Task: estimate the r2SCAN result for KBi<sub>2</sub>VO<sub>6</sub> (R3).
Answer: mean atomic volume 15.3 A^3/atom

Q: What does r2SCAN give for K<sub>4</sub>Zn<sub>4</sub>BiP<sub>3</sub> (Pmm2)?
A: The enthalpy of formation is -0.50 eV per atom.

Task: estimate the r2SCAN+rVV10 result for Cd5Zr2S4Cl10 (P2).
Answer: mean atomic volume 26.2 A^3/atom

Q: What does derived from VASP (r2SCAN) and from harmonic phonons (PBEsol) give for BaSmFe<sub>2</sub>O<sub>5</sub> (P4/mmm)?
A: The harmonic volumetric lattice heat capacity C<sub>V</sub>/V at 298 K (PBEsol) is 2.73 MJ/(m³·K).

Q: What does r2SCAN, averaged at 300 K give for Na<sub>2</sub>CdGeO<sub>4</sub> (Pc)?
A: The ⟨m<sub>h</sub>*⟩ is 10.53 m0.

Q: What does a calculation of effective masses (r2SCAN on HSE06's structure, without spin-orbit coupling) give for Ba2MgTeO6 (Fm-3m)?
A: The ⟨m<sub>h</sub>*⟩ (r²SCAN) is 2.13 m0, the electron effective mass for density of states calculations is 0.38 m0, the m*<sub>e</sub> along the lightest axis is 0.38 m0, the m*<sub>e</sub> along the heaviest axis is 0.38 m0, the energy of the next band above the CBM at the same k-point, relative to the CBM is 2.64 eV and the hole density-of-states effective mass is 7.03 m0.

Task: estimate the r2SCAN result for BaSrO2 (I41/amd).
Answer: theoretical density 5.54 g/cm³, energy relative to competing phases 29 meV/atom and cohesion energy 5.22 eV per atom

Task: estimate the r2SCAN+rVV10 result for Cs<sub>2</sub>S<sub>3</sub>O<sub>6</sub> (C2/c).
Answer: mean atomic volume 19.4 A^3/atom